First-principles data

At the PBEsol ΔSCF on r2SCAN+rVV10 geometries level, a C atom (in C2H5O; bonded to 3 H and C) of reacted EtOH (split into C2H5O (on Al) and H (on N)) on pristine AlN (10-10) facet (coverage = 1.08/nm2) (remark: its lab check passed, but had no case like this; other products may be lower) shows a core-level C 1s binding energy (from the vacuum level of the adsorbate-free surface, calibrated to one measured line) of 289.74 eV.
At the RPBE ΔSCF on r2SCAN+rVV10 geometries level, a C atom (bonded to 3 H and Al; one of 2 alike) of intact adsorbed AlMe2(OiPr) on O(2×1)/Mo(110) with threefold-hollow adsorption at θ_O = 0.5 (coverage = 0.89/nm2) (remark: its lab check passed, but had no case like this; at best metastable, as a reacted form is lower; the hole is probably overscreened in this small cell) shows a core-level C 1s binding energy (from the Fermi level, calibrated to one measured line) of 283.47 eV.
At the PBEsol ΔSCF on r2SCAN+rVV10 geometries level, a C atom (in a molecule with no bond to the surface; bonded to 3 F and C; one of 2 alike) of intact adsorbed hexafluoroacetylacetone (enol) on a-SiO₂ (4.1 Si-CH₃/nm²) (coverage = 0.69/nm2) (remark: its lab check passed, but had no case like this; one small patch, and a learned potential made the glass; at best metastable, as a reacted form is lower) shows a core-level C 1s binding energy (from the vacuum level of the adsorbate-free surface, calibrated to one measured line) of 297.33 eV.
According to r2SCAN ΔSCF on r2SCAN+rVV10 geometries, a C atom (bonded to H and 2 C) of intact adsorbed hexafluoroacetylacetone (enol) on adsorbate-free (100) surface of Si₀.₅Ge₀.₅ with p(2×2)-ordered tilted dimers (coverage = 0.82/nm2) (remark: its lab check passed, but had no case like this; one random arrangement of the alloy; less sure, as electrons probably drifted into a level that the hole pulls down) has a core-level C 1s binding energy (from the vacuum level of the adsorbate-free surface, calibrated to one measured line) of 289.54 eV.
According to HSE06 ΔSCF on r2SCAN+rVV10 geometries, a C atom (bonded to H and 2 C) of intact adsorbed hexafluoroacetylacetone (enol) on clean α-Al₂O₃(0001) surface (coverage = 0.73/nm2) (remark: its lab check passed, but had no case like this; at best metastable, as a reacted form is lower; a bond of the surface opens) has a core-level C 1s binding energy (from the vacuum level of the adsorbate-free surface, calibrated to one measured line) of 290.18 eV.
At the HSE06 ΔSCF on r2SCAN+rVV10 geometries level, a C atom (bonded to 3 H and Si; C-Si 1.86 Å; one of 5 alike) of intact adsorbed SiMe3(NHSiMe3) on clean amorphous InGaZnO₄ surface (coverage = 0.86/nm2) (remark: its lab check passed, but had no case like this; one small patch, and a learned potential made the glass; a bond of the surface opens) shows a core-level C 1s binding energy (from the vacuum level of the adsorbate-free surface, calibrated to one measured line) of 290.02 eV.
At the r2SCAN ΔSCF on r2SCAN+rVV10 geometries level, a C atom (bonded to 3 H and N; C-N 1.40 Å; one of 2 alike) of intact adsorbed SiMe2(NMe2)2 on Ir(111)-(2×2) with 0.25 ML of O in fcc sites (coverage = 0.98/nm2) (remark: its lab check passed, but had no case like this) shows a core-level C 1s binding energy (from the Fermi level, calibrated to one measured line) of 284.74 eV.
According to PBEsol ΔSCF on r2SCAN+rVV10 geometries, a C atom (in C5H7O2; bonded to O and 2 C; one of 2 alike) of reacted acetylacetone (enol) (split into C5H7O2 (on In) and H (on O)) on bare bixbyite In2O3(111) (coverage 0.56 per nm²) (remark: other products may be lower; less sure, as electrons probably drifted into a level that the hole pulls down) has a core-level C 1s binding energy (from the vacuum level of the adsorbate-free surface, calibrated to one measured line) of 292.13 eV.
According to RPBE ΔSCF on r2SCAN+rVV10 geometries, a C atom (in C2H5Al; bonded to 2 H, C and Al) of reacted AlEt3 (split into C2H5Al (on W) and 2 × C2H5 (on W)) on bare W(110) (coverage 0.88 per nm²) (remark: its lab check passed, but had no case like this; other products may be lower; a charge-transfer final state, so the main line may lie higher) has a core-level C 1s binding energy (from the Fermi level, calibrated to one measured line) of 283.75 eV.
According to PBEsol ΔSCF on r2SCAN+rVV10 geometries, a C atom (in C6O6W; bonded to O and W, and to N of the surface) of reacted W(CO)6 (inserted into a surface Si-N bond) on amorphous Si₃N₄ with NH₂ and NH surface densities of 4.3 and 4.3 nm⁻², respectively (coverage = 0.86/nm2) (remark: its lab check passed, but had no case like this; one small patch, and a learned potential made the glass; the surface is metastable, as it has a lower form; other products may be lower; less sure, as electrons probably drifted into a level that the hole pulls down) has a core-level C 1s binding energy (from the vacuum level of the adsorbate-free surface, calibrated to one measured line) of 290.43 eV.
At the PBEsol ΔSCF on r2SCAN+rVV10 geometries level, a C atom (bonded to 3 H and Si) of intact adsorbed SiMeCl3 on pristine RuAl (110) facet (coverage = 1.00/nm2) (remark: its lab check passed, but had no case like this; at best metastable, as a reacted form is lower) shows a core-level C 1s binding energy (from the Fermi level, calibrated to one measured line) of 284.95 eV.
According to PBEsol ΔSCF on r2SCAN+rVV10 geometries, a C atom (in C6H18N3O3Zr; bonded to 2 H, N and O) of the adsorbed product of the step O-Zr(NMe2)3* + O3 → O-Zr(NMe2)2(NMeCH2-OOOH)* (earlier: Zr(NMe2)4 binds at O-H and loses NMe2 as HNMe2) on hydroxylated (-111) surface of monoclinic ZrO₂ with 4.5 bridging OH groups per nm² (coverage = 0.75/nm2) (remark: its lab check passed, but had no case like this; the product may have lower forms) has a core-level C 1s binding energy (from the vacuum level of the adsorbate-free surface, calibrated to one measured line) of 291.68 eV.
At the r2SCAN ΔSCF on r2SCAN+rVV10 geometries level, a C atom (in C3H6O2; bonded to 3 H and C) of reacted EtCOOH (inserted into a surface Si-Si bond) on Si(100)-(2×1):H,OH with one of each on every dimer and all OH along the same edge of the row (coverage = 0.85/nm2) (remark: other products may be lower) shows a core-level C 1s binding energy (from the vacuum level of the adsorbate-free surface, calibrated to one measured line) of 289.32 eV.
According to PBEsol ΔSCF on r2SCAN+rVV10 geometries, a C atom (bonded to H, 2 C and Hf, and to Ru of the surface) of intact adsorbed HfCp2Cl2 on Ru(0001) (clean surface) (coverage = 0.99/nm2) (remark: its lab check passed, but had no case like this; at best metastable, as a reacted form is lower) has a core-level C 1s binding energy (from the Fermi level, calibrated to one measured line) of 284.68 eV.
At the RPBE ΔSCF on r2SCAN+rVV10 geometries level, a C atom (bonded to 3 H, and to Si of the surface) of intact adsorbed CH3 on bare CoSi2(111), ending in a Si-Co-Si trilayer (coverage 0.91 per nm²) (remark: its lab check passed, but had no case like this) shows a core-level C 1s binding energy (from the Fermi level, calibrated to one measured line) of 283.27 eV.
According to HSE06 ΔSCF on r2SCAN+rVV10 geometries, a C atom (bonded to 3 H and C; one of 2 alike) of gaseous diethyl sulfide (Et2S) (one molecule in free space) has a core-level C 1s binding energy (from the vacuum level, calibrated to one measured line) of 290.69 eV and a core-level C 1s binding-energy shift (relative to C bonded to 4 H in gaseous CH4) of -0.15 eV.
At the PBEsol ΔSCF on r2SCAN+rVV10 geometries level, a C atom (in C2H6N; bonded to 3 H and N; one of 2 alike) of reacted Sn(NMe2)4 (split into C6H18N3Sn (on Rh) and C2H6N (on Rh)) on Rh(111) (clean surface) (coverage = 1.01/nm2) (remark: its lab check passed, but had no case like this; other products may be lower) shows a core-level C 1s binding energy (from the Fermi level, calibrated to one measured line) of 285.17 eV.
According to r2SCAN ΔSCF on r2SCAN+rVV10 geometries, a C atom (in C3H5O2; bonded to 3 H and C) of reacted EtCOOH (split into C3H5O2 (on Ta) and H (on Ta)) on distorted cubic TaN(100) without adsorbates (coverage = 0.65/nm2) (remark: its lab check passed, but had no case like this; the thin slab distorts; the surface is metastable, as it has a lower form; the slab is probably too thin, so it may be 0.4 eV off; other products may be lower; the hole is probably overscreened in this small cell; a charge-transfer final state, so the main line may lie higher) has a core-level C 1s binding energy (from the Fermi level, calibrated to one measured line) of 286.37 eV.
According to RPBE ΔSCF on r2SCAN+rVV10 geometries, a C atom (bonded to 2 H, N and C) of intact adsorbed HNEtMe on pristine NiAl (110) facet (coverage = 1.08/nm2) (remark: its lab check passed, but had no case like this; the hole is probably overscreened in this small cell) has a core-level C 1s binding energy (from the Fermi level, calibrated to one measured line) of 286.07 eV.
According to HSE06 ΔSCF on r2SCAN+rVV10 geometries, a C atom (bonded to O and 2 C) of intact adsorbed hexafluoroacetylacetone (enol) on amorphous HfO2 with 6.7 OH per nm² (coverage 0.84 per nm²) (remark: its lab check passed, but had no case like this; one small patch, and a learned potential made the glass; at best metastable, as a reacted form is lower; a bond of the surface opens) has a core-level C 1s binding energy (from the vacuum level of the adsorbate-free surface, calibrated to one measured line) of 292.05 eV.
According to RPBE ΔSCF on r2SCAN+rVV10 geometries, a C atom (bonded to 3 H and O; one of 3 alike) of gaseous (cyclopentadienyl)trimethoxotitanium (TiCp(OMe)3) (one molecule in free space) has a core-level C 1s binding energy (from the vacuum level, calibrated to one measured line) of 291.67 eV and a core-level C 1s binding-energy shift (relative to C bonded to 4 H in gaseous CH4) of 0.83 eV.
According to RPBE ΔSCF on r2SCAN+rVV10 geometries, a C atom (in C4H12NSi; bonded to 3 H and N; one of 2 alike) of the adsorbed product of the step SiMe2(NMe2)2 → SiMe2(NMe2)* + NMe2* on pristine TiN (100) facet (coverage = 0.86/nm2) (remark: its lab check passed, but had no case like this; the product may have lower forms; the hole is probably overscreened in this small cell) has a core-level C 1s binding energy (from the Fermi level, calibrated to one measured line) of 286.38 eV.
According to RPBE ΔSCF on r2SCAN+rVV10 geometries, a C atom (bonded to 3 H and N; one of 8 alike) of gaseous tetrakis(dimethylamido)zirconium (Zr(NMe2)4) (one molecule in free space) (remark: its lab check passed, but lacked some of these elements) has a core-level C 1s binding energy (from the vacuum level, calibrated to one measured line) of 290.74 eV and a core-level C 1s binding-energy shift (relative to C bonded to 4 H in gaseous CH4) of -0.10 eV.
At the RPBE ΔSCF on r2SCAN+rVV10 geometries level, a C atom (bonded to H and 2 C; one of 2 alike) of gaseous bis(acetylacetonato)tin (Sn(acac)2) (one molecule in free space) shows a core-level C 1s binding energy (from the vacuum level, calibrated to one measured line) of 289.45 eV and a core-level C 1s binding-energy shift (relative to C bonded to 4 H in gaseous CH4) of -1.39 eV.
According to PBEsol ΔSCF on r2SCAN+rVV10 geometries, a C atom (bonded to O and Mo; one of 3 alike) of intact adsorbed Mo(CO)6 on Co(0001) (clean surface) (coverage = 1.19/nm2) (remark: its lab check passed, but had no case like this; at best metastable, as a reacted form is lower) has a core-level C 1s binding energy (from the Fermi level, calibrated to one measured line) of 285.87 eV.